Calculated properties

HISS gives PtAuCuIn (F222) a volume of 16.0 Å³/atom.

r2SCAN meta-GGA predicts that Ga3BP4 (P-4m2) has an energy of formation of -0.34 eV/atom.

HSEsol predicts that B<sub>7</sub>N<sub>4</sub>As<sub>3</sub> (I-4m2) has a calculated band gap of 0.75 eV.

DFT (PBEsol) predicts that LaZrCo<sub>2</sub>Si<sub>2</sub> (P-3m1) (-1% (0001) biaxial strain) has a volume of 17.0 Å³/atom.